Computed values

Calculations on TeSe2 in P-3m1 with r2SCAN+rVV10 yield a crystallographic density D$_{x}$ of 5.76 g/cc and a cohesive energy E$_{c}$ of 2.64 eV/atom. Calculations on Mg3Fe2O4(OH)4 in P-3m1 with r2SCAN+rVV10 yield a calculated band-gap energy of 0.05 eV. Calculations on BeMnAl$_{2}$O$_{6}$ in No. 2 with r2SCAN+U yield a G of 155 GPa and a modulus of elasticity of 380 GPa. With r2SCAN+rVV10, we obtain for UNCl3 in Cmcm an average volume per atom of 24.2 Å3/atom. With r2SCAN, we obtain for HfCoSn in P-62m (no spin) a bulk modulus of 158 GPa. With r2SCAN, we obtain for Sr2AuN in Cmcm, orthorhombic a calculated band-gap energy of 0.00 eV. Calculations on Cs$_{2}$SbICl$_{5}$ in No. 123 with HSEsol yield an average volume per atom of 34.3 Å3/atom. Calculations on Ra$_{2}$ThSbO$_{6}$ in No. 148 with HSE06 yield a calculated min. direct gap of 3.00 eV. Calculations on RbAuCl4 in C2/c with HSE06 yield a calculated min. direct gap of 3.20 eV. Calculations on WOCl$_{2}$ in No. 12 (NSP calculation) with r2SCAN+rVV10 yield an average volume per atom of 18.9 Å3/atom. With PBE, we obtain for Cs$_{3}$Rb$_{3}$Br$_{4}$Cl$_{2}$ in No. 12 an average volume per atom of 44.8 Å3/atom. Experimentally, SrBi2O6 (P-31m) has an optical gap of 2.0 eV (diffuse reflectance). With an optimally tuned hybrid with spin-orbit coupling, we obtain for SrBi$_{2}$O$_{6}$ in No. 193 a calculated band-gap energy of 3.18 eV. With r2SCAN, we obtain for MgB2O4 in C2/c an average volume per atom of 9.7 Å3/atom. With the RPA on the volume (on PBEsol's orbitals), we obtain for NaVMoO$_{6}$ in No. 8 a V$_{RPA}$ of 12.90 Å3/atom. With HSE06, we obtain for Ag2CuNbSe4 in P-42m a calculated band-gap energy of 2.02 eV. Calculations on Fe$_{3}$(OH)F$_{5}$ in No. 1 with r2SCAN+U yield a net magnetic moment μ of 0.80 μB/atom.